Computed values

Within r2SCAN, melt-quenched amorphous Co–Cr–B (75 at.% Co, 5 at.% Cr and 20 at.% B) (remark: a learned potential made the glass; this method failed its lab check) is found to have a lattice thermal conductivity at 300 K of 0.93 W/(m K).
Within r2SCAN, melt-quenched amorphous Co–Zr (87 at.% Co and 13 at.% Zr) (remark: a learned potential made the glass; some cells are partly ordered; this method failed its lab check) is found to have a lattice thermal conductivity at 300 K of 0.85 W/(m K).
Within r2SCAN, amorphous Fe44Co36B20 (remark: a learned potential made the glass; this method failed its lab check) is found to have a lattice thermal conductivity at 300 K of 0.92 W/(m K).
Within r2SCAN, melt-quenched amorphous Co–Zr–Fe–B (56 at.% Co, 17 at.% Zr, 12 at.% Fe and 15 at.% B) (remark: a learned potential made the glass; this method failed its lab check) is found to have a lattice thermal conductivity at 300 K of 0.75 W/(m K).